Computed values

borophosphosilicate glass with three B and two P to 14 Si (modelled as Si28B6P4O75), reaction B-O + NH3 → B-NH2 + H-O of one molecule with one B-O bond, at one 1.37 Å bond picked for a low transition state, with the attacked B bonded to 3 O, and the leaving O to 1 B and 1 Si at an angle of 144° to the bond, at the transition state; r²SCAN+rVV10 (remark: the glass is a bond-switching model; other bonds change too; the highest of 3 saddles); q_Bader(attacked B) 2.38 e; leaving O Bader charge -1.59 e; QTAIM charge of the molecule's N atom -1.46 e; QTAIM charge of the transferred H atom 0.52 e